formula & system & method & result \\
\hline
reactant complex (RC) of the protolysis IrF6(g) + CH3SH(g) → Ir(CH3S)F5(g) + HF(g) & quartet & ωB97X-D3(BJ) & H-F bond distance (bond that forms during the reaction) 1.59 Å; Mayer bond order for the hydrogen–fluorine bond established in the course of the reaction 0.10 \\
saddle point for the gas-phase WOCl3F + HCl → WOCl4 + HF protonolysis reaction & singlet path & ωB97X-D3(BJ) & d(H–F) of the forming bond 1.13 Å; Mayer bond order of the developing hydrogen–fluorine bond 0.49 \\
exit-channel complex of the protolysis TaHF4(g) + H2(g) → TaH2F3(g) + HF(g) & singlet & ωB97X-D3(BJ) & H-F bond distance (bond that forms during the reaction) 0.94 Å; Mayer bond order for the hydrogen–fluorine bond established in the course of the reaction 0.92 \\
gas-phase protonolysis transition state [WOF4 + (CH3)3CNH2 → WO((CH3)3CNH)F3 + HF] & singlet path & ωB97X-D3(BJ) & d(H–F) of the forming bond 0.94 Å; Mayer bond order of the developing hydrogen–fluorine bond 0.91 \\
the reactant complex of the gas-phase protolysis HfF4 + CH3SH → Hf(CH3S)F3 + HF & singlet & ωB97X-D3(BJ) & H-F bond distance (bond that forms during the reaction) 3.05 Å; Mayer bond order for the hydrogen–fluorine bond established in the course of the reaction 0.00 \\
the reactant complex of the gas-phase protolysis SiF2(OH)2 + H2O → SiF(OH)3 + HF & singlet & ωB97X-D3(BJ) & H-F bond distance (bond that forms during the reaction) 4.11 Å; Mayer bond order for the hydrogen–fluorine bond established in the course of the reaction 0.00 \\